Compound & System & Method & Remark & ΔE$_{seg}$ of the lowest-energy segregation site vs. the most stable bulk Cu site (negative = favourable) [eV] \\
\hline
F at the Σ9 (114)[1-10] symmetric tilt grain boundary in fcc Cu & 0.92 solute atoms per nm² & DFT-r2SCAN & this method missed its lab check; a lower structure may exist & -0.48 \\